Simulation summary

Calculations on the reaction Hf(N(CH3)2)Cp(NH)* → Hf(N(CH3)2)(Cp)* + NH* on Hf/N-terminated HfN(100) with rev-vdW-DF2 (remark: this method puts whole depositions too far uphill) yield a ΔE_rxn (species adsorbed separately) of 1.71 eV.